Computed values

At the r2SCANh level, K12Ti12TeS29 (space group C2) shows a calculated E_g (with SOC) of 1.92 eV, a density ρ of 2.63 g cm⁻³ and a decomposition energy ΔE_d (compound minus competing phases) of 39 meV atom⁻¹.